DFT results

Mn₂SiSe₄ (space group Cmmm); r2SCAN+rVV10; net magnetic moment: 0.0 μB/atom
B2 CoFe (space group Pm3̄m); WC; net magnetic moment: 2.3 μB/atom; vs measured: saturation moment per atom = 2.35 μB (CsCl type (B2), atomically ordered)
Ta₂NbVS₈ (space group Pmm2); r2SCAN+rVV10; net magnetic moment: 0.3 μB/atom
TaTi₂N₃ (space group P6₃mc), lattice fixed to that of TaW₂N₃; GGA-PBEsol; net magnetic moment: 0.1 μB/atom
MoFeCoPb (space group F4̄3m), lattice fixed to that of CrFeCoPb; HSE06; net magnetic moment: 1.4 μB/atom
Ni₂AuAg₃ (space group P4/mmm); WC; net magnetic moment: 0.1 μB/atom
CrFeIr₂ (space group I4̄m2); GGA-PBEsol (remark: doubtful); net magnetic moment: 0.0 μB/atom
InFeB₂O₆ (space group R3̄); LDA (remark: not the ground state); net magnetic moment: 0.5 μB/atom
ordered Co₂Ga₀.₅Al₀.₅Sn (space group Pmmm); PBEsol+SOC; net magnetic moment: 0.3 μB/atom
BaSrCaFeO₅ (space group Imm2); PBEsol+SOC (remark: doubtful); net magnetic moment: 0.3 μB/atom
Cs2FeF5 (space group P4/mmm); HISS; net magnetic moment: 0.0 μB/atom
Sr2ScRuO6 (space group Fm-3m), on the lattice of Ba2ScRuO6; mBEEF; net magnetic moment: 0.3 μB/atom
rhombohedral LaFeO3 (space group R-3c), -3% uniaxial strain along [0001], other dimensions held; PBEsol+SOC; net magnetic moment: 0.7 μB/atom; vs measured: unstrained LaFeO3 (orthorhombic perovskite, Pnma): saturation moment per atom = 0.0088 μB (single crystal, in a saturating field, weak ferromagnetic moment of canted antiferromagnet, bulk)
ZrV₂N₃ (space group P4/mmm), lattice fixed to that of ZrTi₂N₃; GGA-PBEsol; net magnetic moment: 0.2 μB/atom
Co2Si (space group P-62m), on the lattice of Pd2Si; LDA+SOC; net magnetic moment: 0.7 μB/atom
CsCl-type MnPd, sheared by +5.4% between the [110] and [001] axes; r²SCAN (remark: not the ground state); net magnetic moment: 2.3 μB/atom